First-principles data

DFT (PBEsol) predicts that Ga5NiU (P4/mmm, no. 123) (remark: not the ground state) has a lattice constant a of 4.180 Å, a lattice parameter c of 6.674 Å, a density of 9.188 g/cm³ and an average distance from each atom to its closest neighbor of 2.593 Å. As measured, Ga5NiU (P4/mmm) has a = 4.237, c = 6.785 Å (HoGa5Co type). HSE06+D3 predicts that C12H10Cl2ZnN2O4 (P-1, no. 2) (+3% [100] uniaxial strain) has a lattice constant a of 3.713 Å, a b-axis length of 6.536 Å, a lattice parameter c of 13.94 Å, a density of 1.920 g/cm³, an average distance from each atom to its closest neighbor of 1.254 Å and a shortest bond length from O to its first coordination sphere of 1.015 Å. r2SCAN+D3(BJ) predicts that elemental selenium (Se) (C2/m, no. 12) (remark: doubtful) has a lattice constant a of 5.235 Å and a lattice parameter c of 4.069 Å. hybrid DFT (HSE06) predicts that TiAl2MnO6 (R3, no. 146) (remark: not the ground state) has a lattice constant a of 4.969 Å, a lattice parameter c of 13.30 Å, a density of 4.428 g/cm³, an average distance from each atom to its closest neighbor of 1.898 Å, a shortest bond length from O to its first coordination sphere of 1.849 Å and a longest O bond length in the first coordination shell of 2.312 Å.